Calculated properties

Within hybrid DFT (HSE06), tetragonal NbCu2SmSr2O8 (#140) (remark: 4f levels left out) is found to have a theoretical least direct gap of 3.23 eV.
Within DFT (r2SCAN), CuCoSe4 (P2/m) is found to have a net magnetic moment of 0.00 μB per atom.